A neutral Al vacancy (V_Al) in In7Al in Fm-3m (32-atom supercell) was studied in DFT-r2SCAN, where its mean outward shift of the defect site's first shell of neighbours equals -0.032 Å and its largest shift of a host atom equals 0.032 Å.
Within DFT-HSE06, neutral In on the Ni site (In_Ni) (site 1 of 2) in Ni6InSb in P-6m2 (24-atom supercell, elemental reference states) (remark: doubtful: it includes the strain energy of another functional's geometry) is found to have a defect formation energy of 0.66 eV.
A free-standing 2D crystal of Sn3GeSSe7 in Cm (layer number N = 1) was studied in HSE06+D3, where its electron affinity equals 5.16 eV.
Ca2RuGa3 in P6_3/mmc was studied in PET-OMAD-S (machine-learned potential), where its energy of formation equals -0.49 eV per atom.
Within DFT-PBEsol, the neutral Se self-interstitial (Se_i) in MgSc5Se6 in C2/m (36-atom supercell, elemental reference states) is found to have a defect formation energy of 2.29 eV.
Within mBEEF, a neutral O vacancy (V_O) in Sc2NO in R-3m (28-atom supercell) is found to have a density of states within about 0.4 eV of the Fermi level of 0.277 states/eV per atom.
Pd-site Pt (Pt_Pd) in PdAl2 in Fm-3m (with 6.25% platinum) was studied in DFT-r2SCAN (remark: doubtful), where its density of states within about 0.4 eV of the Fermi level equals 0.332 states/eV per atom.
Within HSE06+D3, a neutral Br vacancy (V_Br) in AlBrI2 in Cm (36-atom supercell) is found to have a mean outward shift of the defect site's first shell of neighbours of -0.173 Å and a largest shift of a host atom of 0.325 Å.